Computed values

* (1 1 1)-oriented PrIr2B2 surface (Fddd, No. 70): RPBE (remark: on (111), nearest to B) dissociation barrier of adsorbed N2 (RPBE) 1.40 eV, RPBE energy barrier for dissociative chemisorption of N2(g) 1.21 eV, DFT-RPBE energy of side-by-side N2 dissociation products -0.56 eV, DFT-RPBE transition state energy for dissociative chemisorption of N2 1.21 eV
* (10-11)-oriented CeCo3B2 surface (P6/mmm, No. 191): RPBE (remark: on (10−11), next to B, Ce and Co) dissociation barrier of adsorbed N2 (RPBE) 0.12 eV, DFT-RPBE energy of side-by-side N2 dissociation products -2.23 eV
* (0 0 1)-oriented Y6NiGa3Ge2 surface (P21/m, No. 11): RPBE (remark: on (001), next to Ni and Y) dissociation barrier of adsorbed N2 (RPBE) 1.17 eV, DFT-RPBE energy of side-by-side N2 dissociation products -2.82 eV
* HfCo3B2 (P6/mmm), (11-21) surface: RPBE (remark: on (11−21), next to B, Co and Hf) dissociation barrier of adsorbed N2 (RPBE) 0.20 eV, DFT-RPBE energy of side-by-side N2 dissociation products -1.63 eV
* (1 0 0)-oriented LaMgCo4 surface (F-43m, No. 216): RPBE (remark: on (100), next to Co, La and Mg) dissociation barrier of adsorbed N2 (RPBE) 1.44 eV, DFT-RPBE transition state energy for dissociative chemisorption of N2 0.64 eV, DFT-RPBE energy of side-by-side N2 dissociation products -0.24 eV
* (11-21)-oriented YCo3B2 surface (P6/mmm, No. 191): RPBE (remark: on (11−21), next to B, Co and Y) dissociation barrier of adsorbed N2 (RPBE) 0.19 eV, DFT-RPBE energy of side-by-side N2 dissociation products -2.50 eV
* (0 1 1)-oriented LaNi2Zn3 surface (Amm2, No. 38): RPBE (remark: on the LaZn side of (011), next to La and Zn) dissociation barrier of adsorbed N2 (RPBE) 0.93 eV, RPBE energy barrier for dissociative chemisorption of N2(g) 0.54 eV, DFT-RPBE energy of side-by-side N2 dissociation products -1.12 eV, DFT-RPBE transition state energy for dissociative chemisorption of N2 0.54 eV
* (10-10)-oriented EuTl3 surface (P63/mmc, No. 194): RPBE (remark: on (10−10), nearest to Eu) dissociation barrier of adsorbed N2 (RPBE) 2.39 eV, RPBE energy barrier for dissociative chemisorption of N2(g) 2.31 eV, DFT-RPBE transition state energy for dissociative chemisorption of N2 2.31 eV
* (1 0 0)-oriented La4AlTe3 surface (Pm-3m, No. 221): RPBE (remark: on the La2AlTe side of (100), next to Al and La) dissociation barrier of adsorbed N2 (RPBE) 0.46 eV, DFT-RPBE energy of side-by-side N2 dissociation products -2.72 eV
* (0 1 0)-oriented Fe23B6 surface (Cmmm, No. 65): RPBE (remark: on the first side of (010), next to Fe) dissociation barrier of adsorbed N2 (RPBE) 1.20 eV, RPBE energy barrier for dissociative chemisorption of N2(g) 0.98 eV, DFT-RPBE energy of side-by-side N2 dissociation products -1.54 eV, DFT-RPBE transition state energy for dissociative chemisorption of N2 0.98 eV
* (0 1 0)-oriented Er3Ru2GaGe2 surface (Cmc21, No. 36): RPBE (remark: on (010), nearest to Ge) dissociation barrier of adsorbed N2 (RPBE) 1.18 eV, RPBE energy barrier for dissociative chemisorption of N2(g) 0.62 eV, DFT-RPBE energy of side-by-side N2 dissociation products -1.45 eV, DFT-RPBE transition state energy for dissociative chemisorption of N2 0.62 eV
* (11-21)-oriented Fe2P surface (P-62m, No. 189): RPBE (remark: on the first side of (11−21), next to Fe) dissociation barrier of adsorbed N2 (RPBE) 2.25 eV, RPBE energy barrier for dissociative chemisorption of N2(g) 1.74 eV, DFT-RPBE energy of side-by-side N2 dissociation products -0.16 eV, DFT-RPBE transition state energy for dissociative chemisorption of N2 1.74 eV